Calculated properties

K2O12Os3U (C2); r2SCAN meta-GGA; magnetization M: 0.00 μB per atom
PbPaVO5 (C2/c); r2SCAN meta-GGA; magnetization M: 0.25 μB per atom
Co4GeNi15 (P4/mmm); r2SCAN meta-GGA; magnetization M: 0.89 μB per atom
CaScOsO6 (P-31c); r2SCAN meta-GGA; magnetization M: 0.11 μB per atom
BaBr6Pu (R-3); r²SCAN+U; magnetization M: 0.50 μB per atom
Mg2MnPd8 (C2/m); r2SCAN meta-GGA; magnetization M: 0.00 μB per atom
Mn8Nb3Ru (P3m1); r2SCAN meta-GGA; magnetization M: 0.00 μB per atom
As4FeLa2Pd3 (P-4m2); r2SCAN meta-GGA; magnetization M: 0.00 μB per atom
Br4Cl2Cs2Mo (C2/m); r²SCAN+U+rVV10; magnetization M: 0.00 μB per atom
Al9Mn3Sr (C2/m); r2SCAN meta-GGA; magnetization M: 0.00 μB per atom
Sc7Zr2 (Cmcm); r2SCAN meta-GGA; magnetization M: 0.34 μB per atom
K4NaPa3Se8 (R-3m); r²SCAN+rVV10; magnetization M: 0.25 μB per atom
C9H10Cl2CuN2 (P-1); r²SCAN+rVV10; magnetization M: 0.00 μB per atom
Ba2MnO24Sr6Ti7 (Cmm2); r²SCAN+U; magnetization M: 0.00 μB per atom
CoGa2O6Te (C2/c); r²SCAN+U; magnetization M: 0.00 μB per atom
CrMn7O16 (P2/m); r²SCAN+U; magnetization M: 0.96 μB per atom